Calculated properties

(0001) Au<sub>6</sub>GeBi<sub>2</sub> surface in #164, 12.3 Å film / DFT-LDA (remark: doubtful: it includes the strain energy of another functional's geometry) / surface energy: 0.86 J/m2